Simulation summary

Compound & Case & Theory & Remark & Al 2p3/2 binding energy (referenced to the vacuum level of the adsorbate-free surface, calibrated to one measured line) [eV] \\
\hline
amorphous Al2O3 with 7.2 F per nm² & surface Al atom (bonded to F and 4 O, and to Cl of the adsorbate; 1.9 Å below the adsorbate-free surface's top heavy atom) beside intact adsorbed SiHCl3, coverage 0.90 per nm² & HSE06 ΔSCF on r2SCAN+rVV10 geometries & its lab check passed, but had no case like this; one small patch, and a learned potential made the glass; the surface is metastable, as it has a lower form; its calibration, in a metal, may not carry over; at best metastable, as a reacted form is lower & 81.93 \\